crystal & case & method & remark & transition level above valence band of monoclinic HfO2 (0/-2) [eV] & transition level below conduction band of monoclinic HfO2 (0/-2) [eV] & transition level above valence band of amorphous SiO2 (0/-2) [eV] & transition level below conduction band of amorphous SiO2 (0/-2) [eV] \\
\hline
O interstitial defect in the vicinity of the monoclinic HfO$_{2}$(001)/a-SiO$_{2}$ interface & 2.2 Å into the monoclinic HfO2 from interface 1, bonded to 2 Hf + 1 O at charge +2, bonded to 2 Hf + 1 Si at charge -2 & HSE & one site in one model; the defect moves or rebonds away from this site; not converged with the cell's size; its depth differs with its charge; this method missed its lab check & 1.98 & 3.70 & 2.52 & 4.95 \\